Task: estimate the CCSD(T)//ωB97X-D3(BJ) result for the reaction Ge(SiH<sub>3</sub>)<sub>4</sub>(g) + e⁻ → Ge(SiH<sub>3</sub>)<sub>3</sub>⁻(g) + SiH<sub>3</sub>(g) (remark: not checked against measurements).
Answer: 0 K thermochemical threshold energy 0.46 eV

Task: estimate the PBE0-D3(BJ)//ωB97X-D3(BJ) result for the gas-phase reaction e + ReI<sub>3</sub> → ReI<sub>2</sub> + I⁺ + 2e (remark: not checked against measurements; includes a large, rough spin-orbit shift).
Answer: 0 K thermochemical threshold energy 12.58 eV

Q: What does ωB97M-V//ωB97X-D3(BJ) give for dissociative ionization of gas-phase RuOBr<sub>2</sub> by electron impact to give RuOBr⁺ + Br + 2e⁻ (remark: not checked against measurements; a ground state's spin is unsure)?
A: The 0 K thermochemical threshold energy is 11.85 eV.

Task: estimate the PBE0-D3(BJ)//ωB97X-D3(BJ) result for the gas-phase dissociative electron attachment e⁻ + Cu(acac)(N2) → Cu(acac)⁻ + N2 (acac: acetylacetonato) (remark: not checked against measurements).
Answer: 0 K thermochemical threshold energy 0.42 eV

Q: What does CCSD(T)//ωB97X-D3(BJ) give for the dipolar dissociation (DD) channel e⁻ + CClBrI → Cl⁻ + [CBrI]⁺ + e⁻ (gas phase) (remark: not checked against measurements)?
A: The 0 K thermochemical threshold energy is 7.87 eV.

Task: estimate the r²SCAN-D4//ωB97X-D3(BJ) result for the electron-induced heterolytic dissociation GeF<sub>2</sub>(NH<sub>2</sub>) → GeF<sub>2</sub>⁻ + NH<sub>2</sub>⁺ in the gas phase (remark: not checked against measurements).
Answer: 0 K thermochemical threshold energy 11.66 eV

Q: What does CCSD(T)//ωB97X-D3(BJ) give for the gas-phase dissociative ionization e⁻ + 2-C4F6 → CF3CC + CF3⁺ + 2 e⁻ (parent molecule: hexafluoro-2-butyne)?
A: The 0 K thermochemical threshold energy is 14.37 eV.

Q: What does B2GP-PLYP-D3(BJ)//ωB97X-D3(BJ) give for electron-impact cracking of Co(CO)(NO)(N<sub>2</sub>) gas to Co(CO)(NO)⁺ + N<sub>2</sub> + 2e⁻ (remark: not checked against measurements)?
A: The 0 K thermochemical threshold energy is 7.83 eV.

Q: What does B2GP-PLYP-D3(BJ)//ωB97X-D3(BJ) give for H⁻ production by DEA to gas-phase RhH(PF<sub>3</sub>) with Rh(PF<sub>3</sub>) as the neutral fragment (remark: not checked against measurements)?
A: The 0 K thermochemical threshold energy is 2.21 eV.

Q: What does r²SCAN-D4//ωB97X-D3(BJ) give for the gas-phase dissociative electron attachment e⁻ + HfCl3(NHtBu) → HfCl2(NHtBu) + Cl⁻ (remark: not checked against measurements)?
A: The 0 K thermochemical threshold energy is 1.73 eV.

Q: What does PBE0-D3(BJ)//ωB97X-D3(BJ) give for the gas-phase dissociative ionization e⁻ + In(OiPr) → In + OiPr⁺ (rearranged) + 2 e⁻ (remark: not checked against measurements)?
A: The 0 K thermochemical threshold energy is 8.98 eV.

Task: estimate the B2GP-PLYP-D3(BJ)//ωB97X-D3(BJ) result for the gas-phase dissociative ionization e⁻ + CoMe(CO)2 → Co(CO)2⁺ + CH3 + 2 e⁻ (remark: not checked against measurements).
Answer: 0 K thermochemical threshold energy 8.68 eV

Q: What does B2GP-PLYP-D3(BJ)//ωB97X-D3(BJ) give for the gas-phase dissociative electron attachment e⁻ + AsHMe → AsH⁻ + CH3 (remark: not checked against measurements)?
A: The 0 K thermochemical threshold energy is 1.46 eV.

Task: estimate the PBE0-D3(BJ)//ωB97X-D3(BJ) result for the gas-phase dissociative electron attachment e⁻ + Hf(CH2tBu)Cl3 → HfCl3 + CH2tBu⁻ (remark: not checked against measurements).
Answer: 0 K thermochemical threshold energy 3.23 eV

Q: What does CCSD(T)//ωB97X-D3(BJ) give for the gas-phase ion-pair formation e⁻ + MoH2F3 → MoH2F2⁺ (rearranged) + F⁻ + e⁻ (remark: not checked against measurements)?
A: The 0 K thermochemical threshold energy is 9.99 eV.

Q: What does PBE0-D3(BJ)//ωB97X-D3(BJ) give for the gas-phase ion-pair formation e⁻ + C2F5COF → CF2CF2CFO⁺ (rearranged) + F⁻ + e⁻ (parent molecule: pentafluoropropionyl fluoride) (remark: not checked against measurements)?
A: The 0 K thermochemical threshold energy is 10.71 eV.

Q: What does ωB97M-V//ωB97X-D3(BJ) give for dissociative ionization of gas-phase TaFCl<sub>2</sub> by electron impact to give TaCl<sub>2</sub>⁺ + F + 2e⁻ (remark: not checked against measurements; a ground state's spin is unsure; spin-contaminated)?
A: The 0 K thermochemical threshold energy is 14.28 eV.

Q: What does r²SCAN-D4//ωB97X-D3(BJ) give for the gas-phase dissociative electron attachment e⁻ + AlH2Ph → AlH2⁻ + Ph (remark: not checked against measurements)?
A: The 0 K thermochemical threshold energy is 2.73 eV.

Task: estimate the ωB97M-V//ωB97X-D3(BJ) result for the gas-phase dissociative ionization e⁻ + MoF4 → MoF3⁺ + F + 2 e⁻ (remark: not checked against measurements).
Answer: 0 K thermochemical threshold energy 14.03 eV

Task: estimate the CCSD(T)//ωB97X-D3(BJ) result for dissociative ionization of gaseous SeS by electron impact to form Se⁺ + S + 2 e⁻ (remark: not checked against measurements).
Answer: 0 K thermochemical threshold energy 13.27 eV

Q: What does r²SCAN-D4//ωB97X-D3(BJ) give for the gas-phase ion-pair formation e⁻ + AsH2(NCO) → AsH(NCO)⁺ + H⁻ + e⁻ (remark: not checked against measurements)?
A: The 0 K thermochemical threshold energy is 10.81 eV.

Q: What does PBE0-D3(BJ)//ωB97X-D3(BJ) give for the gas-phase dissociative electron attachment e⁻ + GaH3(py) → GaH2(py)⁻ + H (py: pyridine) (remark: not checked against measurements; a ground state's spin is unsure)?
A: The 0 K thermochemical threshold energy is 2.57 eV.

Q: What does B2GP-PLYP-D3(BJ)//ωB97X-D3(BJ) give for the gas-phase dissociative electron attachment e⁻ + BCl(NMe3) → BCl⁻ + NMe3 (remark: not checked against measurements)?
A: The 0 K thermochemical threshold energy is 0.62 eV.

Q: What does PBE0-D3(BJ)//ωB97X-D3(BJ) give for the gas-phase ion-pair formation e⁻ + mmp → CH3OCH2C(CH3)2⁺ + O⁻ + e⁻ (parent molecule: 1-methoxy-2-methyl-2-propoxyl radical) (remark: not checked against measurements)?
A: The 0 K thermochemical threshold energy is 9.17 eV.

Task: estimate the CCSD(T)//ωB97X-D3(BJ) result for the gas-phase dissociative electron attachment e⁻ + SiBr(NMe2) → SiBr + NMe2⁻ (remark: not checked against measurements).
Answer: 0 K thermochemical threshold energy 3.53 eV

Task: estimate the r²SCAN-D4//ωB97X-D3(BJ) result for the gas-phase dissociative ionization e⁻ + InCl2(Me-amd) → InCl2 + Me-amd⁺ (rearranged) + 2 e⁻ (Me-amd: N,N'-dimethylacetamidinato) (remark: not checked against measurements).
Answer: 0 K thermochemical threshold energy 11.52 eV

Task: estimate the B2GP-PLYP-D3(BJ)//ωB97X-D3(BJ) result for the gas-phase dissociative electron attachment e⁻ + SiH(OEt)3 → Si(OEt)3⁻ + H (remark: not checked against measurements).
Answer: 0 K thermochemical threshold energy 2.70 eV

Task: estimate the ωB97M-V//ωB97X-D3(BJ) result for electron-impact cracking of GeF(NH<sub>2</sub>)<sub>2</sub> gas to GeF(NH<sub>2</sub>)⁺ + NH<sub>2</sub> + 2e⁻ (remark: not checked against measurements).
Answer: 0 K thermochemical threshold energy 10.92 eV

Task: estimate the CCSD(T)//ωB97X-D3(BJ) result for the gas-phase dissociative electron attachment e⁻ + InCl(OiPr) → In(OiPr) + Cl⁻ (remark: not checked against measurements).
Answer: 0 K thermochemical threshold energy -1.57 eV

Task: estimate the ωB97M-V//ωB97X-D3(BJ) result for the gas-phase dissociative ionization e⁻ + SiMe(CF3) → Si(CF3)⁺ (rearranged) + CH3 + 2 e⁻ (remark: not checked against measurements).
Answer: 0 K thermochemical threshold energy 9.73 eV

Task: estimate the r²SCAN-D4//ωB97X-D3(BJ) result for the reaction Co(CO)(NO)(N2)(g) + e⁻ → Co(NO)(N2)⁻(g) + CO(g) (remark: not checked against measurements).
Answer: 0 K thermochemical threshold energy 0.42 eV

Task: estimate the r²SCAN-D4//ωB97X-D3(BJ) result for the gas-phase dissociative ionization e⁻ + Ga(CH2tBu)Cl2 → Ga(CH2tBu)Cl + Cl⁺ + 2 e⁻ (remark: not checked against measurements).
Answer: 0 K thermochemical threshold energy 17.34 eV